Computed values

formula & symmetry & system & functional & remark & result \\
\hline
WS3 & P-421m & - & HSEsol & - & calculated Eg^dir 2.002 eV \\
ZrSSe & - & sheet, +0.5% biaxial strain in its plane & DFT (PBE) & doubtful & IP 6.0 eV \\